DFT results

HISS predicts that near-interfacial V_O in an amorphous HfO2/In3GaZn2O8 bilayer, both layers amorphous (2.8 Å into the amorphous In3GaZn2O8 from interface 2, at a site bonded to 3 In + 1 Zn) (remark: one site in one model; the glass itself may hold the carrier; a lower structure may be missing; the same calculation in HSE06 missed its lab check) has an E(+2/0) − EV, with EV of amorphous In3GaZn2O8 of 2.80 eV.

HISS gives H-decorated O vacancy near the interface of amorphous Al2O3 on amorphous In3GaZn2O8 (0.4 Å into the amorphous Al2O3 from interface 2) (remark: one site in one model; the passivant doesn't stay bonded at the defect; a nearby site is lower; a lower state of another sort isn't counted; includes a wider rearrangement of the stack; its depth differs with its charge; the same calculation in HSE06 missed its lab check) an E(+3/+1) − EV, with EV of amorphous In3GaZn2O8 of 2.71 eV.